First-principles data

Formula & Symmetry & Case & Method & Result \\
\hline
Rb7Ce4GdS12 & P2/m & - & r2SCANh & average volume per atom 30.0 Å3/atom \\
monoclinic nickel nitrate & P2$_{1}$/c & - & r2SCAN+U+rVV10 & largest site-resolved magnetic moment 1.70 μB; magnetisation μ$_{0M}$ 0.00 T; magnetic energy difference ΔE = E$_{other}$ − E$_{FM}$ (lowest-energy other order) -1 meV per magnetic atom \\
cubic NiZn$_{6}$Al$_{6}$Ge$_{4}$P$_{12}$ & I$\bar{4}$3m & - & DFT (r2SCAN) & theoretical direct band gap 0.38 eV \\
orthorhombic MgHfZr$_{4}$N$_{6}$ & Cmmm & - & DFT (r2SCAN) & formation energy from the elements -1.85 eV/atom \\
cubic BeCo$_{2}$O$_{4}$ & Fd$\bar{3}$m & - & DFT (r2SCAN) & ρ 5.62 g/cm3; atomisation energy per atom 5.30 eV/atom \\
tetragonal Ti$_{3}$Si$_{2}$ & P4/mbm & (111) surface & DFT (r2SCAN) & work function φ 4.24 eV \\
Fe2Pd7 & Fmmm & - & DFT (r2SCAN) & formation energy from the elements -0.16 eV/atom \\
perovskite YTiO$_{3}$ & Pnma & - & DFT (r2SCAN) & ρ 5.33 g/cm3; energy relative to the most stable decomposition products 22 meV per atom; atomisation energy per atom 7.00 eV/atom \\
RuGa2Sb6 & P-1 & - & r2SCAN+rVV10 & net magnetic moment μ 0.00 μB/atom \\
triclinic TlSr$_{2}$ScV$_{2}$O$_{10}$ & P$\bar{1}$ & - & hybrid DFT (HSE06) & theoretical direct band gap 4.66 eV \\
Co6B2As & Immm & - & DFT (r2SCAN) & incompressibility 225 GPa \\
Lu5Si3C & P63/mcm & (11-21) surface & DFT (r2SCAN) & surface formation energy 1.43 J/m^2 \\